tin-doped wurtzite ZnO (2.08% of the cation sites) with 2.08% compensating cation vacancies, single-domain, fully relaxed Zn46SnO48 supercell, one special quasi-random structure by DFT (PBEsol) (remark: not checked against measurements; the gap is narrow, which makes responses unsure) → elastic stiffness coefficient c11 (Voigt notation) 189 GPa, elastic stiffness coefficient c12 (Voigt notation) 116 GPa, elastic stiffness coefficient c13 (Voigt notation) 99 GPa, elastic stiffness coefficient c33 (Voigt notation) 189 GPa, elastic stiffness coefficient c44 (Voigt notation) 35 GPa
polar orthorhombic (Pca21) ZrO2 with Sn on 6.25% of the cation sites, single-domain (111) epitaxial film at -2% in-plane biaxial strain, single Zr30Sn2O64 SQS, 1 ∥ long axis, 3 ∥ polarization defined relative to the fluorite phase by r2SCAN+rVV10 (remark: not checked against measurements) → elastic stiffness coefficient c11 (Voigt notation) 413 GPa, elastic stiffness coefficient c22 (Voigt notation) 395 GPa, elastic stiffness coefficient c33 (Voigt notation) 366 GPa, elastic stiffness coefficient c23 (Voigt notation) 129 GPa, elastic stiffness coefficient c13 (Voigt notation) 124 GPa, elastic stiffness coefficient c12 (Voigt notation) 172 GPa
polar orthorhombic (Pca21) HfO2 with Ba on 6.25% of the cation sites and compensating vacancies on 3.12% of the O sites, (111) film at +2% biaxial strain, one quasi-random Hf30Ba2O62 cell, single domain, axis 1 the long one and 3 along the polarization as counted from fluorite by DFT-LDA (remark: not checked against measurements) → elastic stiffness coefficient c11 (Voigt notation) 319 GPa, elastic stiffness coefficient c22 (Voigt notation) 353 GPa, elastic stiffness coefficient c33 (Voigt notation) 364 GPa, elastic stiffness coefficient c23 (Voigt notation) 111 GPa, elastic stiffness coefficient c13 (Voigt notation) 102 GPa, elastic stiffness coefficient c12 (Voigt notation) 116 GPa
polar Pca2₁ phase of HfO2 with 6.25 cat.% Sr and 12.5 cat.% Nb, unstressed, one Hf26Nb4Sr2O64 special quasi-random structure, single-domain, long axis labelled 1, positive 3 along the polarization relative to the fluorite parent phase by HSE06 hybrid DFT (remark: not checked against measurements) → elastic stiffness coefficient c11 (Voigt notation) 267 GPa, elastic stiffness coefficient c22 (Voigt notation) 374 GPa, elastic stiffness coefficient c33 (Voigt notation) 383 GPa, elastic stiffness coefficient c23 (Voigt notation) 122 GPa, elastic stiffness coefficient c13 (Voigt notation) 74 GPa, elastic stiffness coefficient c12 (Voigt notation) 101 GPa
polar orthorhombic (Pca21) HfO2 with Sc on 6.25% of the cation sites and H on 3.12% of the anion sites, stress-free, one quasi-random Hf30Sc2O62H2 cell, single domain, axis 1 the long one and 3 along the polarization as counted from fluorite by r2SCAN meta-GGA (remark: not checked against measurements) → elastic stiffness coefficient c11 (Voigt notation) 380 GPa, elastic stiffness coefficient c22 (Voigt notation) 403 GPa, elastic stiffness coefficient c33 (Voigt notation) 403 GPa, elastic stiffness coefficient c23 (Voigt notation) 130 GPa, elastic stiffness coefficient c13 (Voigt notation) 109 GPa, elastic stiffness coefficient c12 (Voigt notation) 143 GPa
polar Pca2₁ phase of ZrO2 with 3.12 cat.% Sr and 6.25 cat.% Nb, unstressed, one Zr29Nb2SrO64 special quasi-random structure, single-domain, long axis labelled 1, positive 3 along the polarization relative to the fluorite parent phase by DFT (PBEsol) (remark: not checked against measurements) → elastic stiffness coefficient c11 (Voigt notation) 343 GPa, elastic stiffness coefficient c22 (Voigt notation) 360 GPa, elastic stiffness coefficient c33 (Voigt notation) 346 GPa, elastic stiffness coefficient c23 (Voigt notation) 121 GPa, elastic stiffness coefficient c13 (Voigt notation) 105 GPa, elastic stiffness coefficient c12 (Voigt notation) 137 GPa
ZrO2:Tb (Pca2₁, 12.5% cation-site substitution, 3.12% of O sites vacant for charge balance), unstressed, one Zr28Tb4O62 special quasi-random structure, single-domain, long axis labelled 1, positive 3 along the polarization relative to the fluorite parent phase by r2SCAN+rVV10 (remark: not checked against measurements; a more distorted form of the stress-free polar phase is lower) → elastic stiffness coefficient c11 (Voigt notation) 336 GPa, elastic stiffness coefficient c22 (Voigt notation) 362 GPa, elastic stiffness coefficient c33 (Voigt notation) 374 GPa, elastic stiffness coefficient c23 (Voigt notation) 134 GPa, elastic stiffness coefficient c13 (Voigt notation) 120 GPa, elastic stiffness coefficient c12 (Voigt notation) 144 GPa
polar Pca2₁ phase of Hf0.5Zr0.5O2 with 6.25 cat.% Zn and 6.25 cat.% W, unstressed, one Hf14Zr14Zn2W2O64 special quasi-random structure, single-domain, long axis labelled 1, positive 3 along the polarization relative to the fluorite parent phase by r2SCAN+rVV10 (remark: not checked against measurements) → elastic stiffness coefficient c11 (Voigt notation) 343 GPa, elastic stiffness coefficient c22 (Voigt notation) 376 GPa, elastic stiffness coefficient c33 (Voigt notation) 370 GPa, elastic stiffness coefficient c23 (Voigt notation) 125 GPa, elastic stiffness coefficient c13 (Voigt notation) 100 GPa, elastic stiffness coefficient c12 (Voigt notation) 133 GPa
wurtzite-structure GaN containing 8.33 at.% strontium and 8.33 at.% tin relative to total cations, single-domain, fully relaxed Ga40Sr4Sn4N48 supercell, one special quasi-random structure by r2SCAN meta-GGA (remark: not checked against measurements) → elastic stiffness coefficient c11 (Voigt notation) 291 GPa, elastic stiffness coefficient c12 (Voigt notation) 119 GPa, elastic stiffness coefficient c13 (Voigt notation) 97 GPa, elastic stiffness coefficient c33 (Voigt notation) 310 GPa, elastic stiffness coefficient c44 (Voigt notation) 79 GPa
polar orthorhombic (Pca21) ZrO2 with Nd on 6.25% of the cation sites and compensating vacancies on 1.56% of the O sites, (001) film at -2% biaxial strain, one quasi-random Zr30Nd2O63 cell, single domain, axis 1 the long one and 3 along the polarization as counted from fluorite by DFT (PBEsol) (remark: not checked against measurements) → elastic stiffness coefficient c11 (Voigt notation) 393 GPa, elastic stiffness coefficient c22 (Voigt notation) 352 GPa, elastic stiffness coefficient c33 (Voigt notation) 376 GPa, elastic stiffness coefficient c23 (Voigt notation) 135 GPa, elastic stiffness coefficient c13 (Voigt notation) 133 GPa, elastic stiffness coefficient c12 (Voigt notation) 178 GPa
wurtzite GaN with Mg on 16.7% of the cation sites and Hf on 16.7% of the cation sites, (0001) film at 0% biaxial strain, one quasi-random Ga32Mg8Hf8N48 cell, single domain by DFT (PBEsol) (remark: not checked against measurements) → elastic stiffness coefficient c11 (Voigt notation) 271 GPa, elastic stiffness coefficient c12 (Voigt notation) 126 GPa, elastic stiffness coefficient c13 (Voigt notation) 108 GPa, elastic stiffness coefficient c33 (Voigt notation) 239 GPa, elastic stiffness coefficient c44 (Voigt notation) 74 GPa
wurtzite ZnO with Ge on 2.08% of the cation sites and compensating vacancies on 2.08% of the cation sites, stress-free, one quasi-random Zn46GeO48 cell, single domain by r2SCAN+rVV10 (remark: not checked against measurements) → elastic stiffness coefficient c11 (Voigt notation) 196 GPa, elastic stiffness coefficient c12 (Voigt notation) 122 GPa, elastic stiffness coefficient c13 (Voigt notation) 108 GPa, elastic stiffness coefficient c33 (Voigt notation) 207 GPa, elastic stiffness coefficient c44 (Voigt notation) 35 GPa
polar Pca2₁ phase of HfO2 with 6.25 cat.% La and 6.25 cat.% V, unstressed, one Hf28La2V2O64 special quasi-random structure, single-domain, long axis labelled 1, positive 3 along the polarization relative to the fluorite parent phase by DFT-LDA (remark: not checked against measurements) → elastic stiffness coefficient c11 (Voigt notation) 332 GPa, elastic stiffness coefficient c22 (Voigt notation) 369 GPa, elastic stiffness coefficient c33 (Voigt notation) 370 GPa, elastic stiffness coefficient c23 (Voigt notation) 133 GPa, elastic stiffness coefficient c13 (Voigt notation) 110 GPa, elastic stiffness coefficient c12 (Voigt notation) 134 GPa
polar orthorhombic (Pca21) HfO2 with Y on 9.38% of the cation sites and V on 9.38% of the cation sites, stress-free, one quasi-random Hf26Y3V3O64 cell, single domain, axis 1 the long one and 3 along the polarization as counted from fluorite by DFT-LDA (remark: not checked against measurements) → elastic stiffness coefficient c11 (Voigt notation) 316 GPa, elastic stiffness coefficient c22 (Voigt notation) 362 GPa, elastic stiffness coefficient c33 (Voigt notation) 366 GPa, elastic stiffness coefficient c23 (Voigt notation) 133 GPa, elastic stiffness coefficient c13 (Voigt notation) 103 GPa, elastic stiffness coefficient c12 (Voigt notation) 119 GPa
wurtzite GaN with Zn on 25% of the cation sites and Ge on 25% of the cation sites, stress-free, one quasi-random Ga24Zn12Ge12N48 cell, single domain by HSE06 hybrid DFT (remark: not checked against measurements) → elastic stiffness coefficient c11 (Voigt notation) 335 GPa, elastic stiffness coefficient c12 (Voigt notation) 125 GPa, elastic stiffness coefficient c13 (Voigt notation) 94 GPa, elastic stiffness coefficient c33 (Voigt notation) 373 GPa, elastic stiffness coefficient c44 (Voigt notation) 91 GPa
Hf0.5Zr0.5O2 (polar orthorhombic, No. 29) doped with Ta on 12.5% of cation sites and N on 6.25% of anion sites, unstressed, one Hf14Zr14Ta4O60N4 special quasi-random structure, single-domain, long axis labelled 1, positive 3 along the polarization relative to the fluorite parent phase by r2SCAN+rVV10 (remark: not checked against measurements) → elastic stiffness coefficient c11 (Voigt notation) 397 GPa, elastic stiffness coefficient c22 (Voigt notation) 414 GPa, elastic stiffness coefficient c33 (Voigt notation) 410 GPa, elastic stiffness coefficient c23 (Voigt notation) 138 GPa, elastic stiffness coefficient c13 (Voigt notation) 117 GPa, elastic stiffness coefficient c12 (Voigt notation) 150 GPa
polar orthorhombic (Pca21) Hf0.5Zr0.5O2 with Y on 6.25% of the cation sites and P on 6.25% of the cation sites, stress-free, one quasi-random Hf14Zr14Y2P2O64 cell, single domain, axis 1 the long one and 3 along the polarization as counted from fluorite by r2SCAN+rVV10 (remark: not checked against measurements) → elastic stiffness coefficient c11 (Voigt notation) 302 GPa, elastic stiffness coefficient c22 (Voigt notation) 325 GPa, elastic stiffness coefficient c33 (Voigt notation) 332 GPa, elastic stiffness coefficient c23 (Voigt notation) 131 GPa, elastic stiffness coefficient c13 (Voigt notation) 112 GPa, elastic stiffness coefficient c12 (Voigt notation) 123 GPa
Pca21-phase ZrO2 doped with 3.12% La and 3.12% Sc (cation-site basis) and containing 1.56% compensating O vacancies (O-site basis), unstressed, one Zr30LaScO63 special quasi-random structure, single-domain, long axis labelled 1, positive 3 along the polarization relative to the fluorite parent phase by r2SCAN meta-GGA (remark: not checked against measurements) → elastic stiffness coefficient c11 (Voigt notation) 338 GPa, elastic stiffness coefficient c22 (Voigt notation) 361 GPa, elastic stiffness coefficient c33 (Voigt notation) 364 GPa, elastic stiffness coefficient c23 (Voigt notation) 118 GPa, elastic stiffness coefficient c13 (Voigt notation) 101 GPa, elastic stiffness coefficient c12 (Voigt notation) 129 GPa
wurtzite GaN with Zn on 8.33% of the cation sites and Zr on 8.33% of the cation sites, (0001) film at +2% biaxial strain, one quasi-random Ga40Zn4Zr4N48 cell, single domain by r2SCAN+rVV10 (remark: not checked against measurements) → elastic stiffness coefficient c11 (Voigt notation) 298 GPa, elastic stiffness coefficient c12 (Voigt notation) 112 GPa, elastic stiffness coefficient c13 (Voigt notation) 99 GPa, elastic stiffness coefficient c33 (Voigt notation) 299 GPa, elastic stiffness coefficient c44 (Voigt notation) 89 GPa
polar Pca2₁ phase of Hf0.5Zr0.5O2 with 6.25 cat.% Al and 6.25 cat.% P, unstressed, one Hf14Zr14Al2P2O64 special quasi-random structure, single-domain, long axis labelled 1, positive 3 along the polarization relative to the fluorite parent phase by DFT (PBEsol) (remark: not checked against measurements) → elastic stiffness coefficient c11 (Voigt notation) 297 GPa, elastic stiffness coefficient c22 (Voigt notation) 316 GPa, elastic stiffness coefficient c33 (Voigt notation) 322 GPa, elastic stiffness coefficient c23 (Voigt notation) 129 GPa, elastic stiffness coefficient c13 (Voigt notation) 107 GPa, elastic stiffness coefficient c12 (Voigt notation) 116 GPa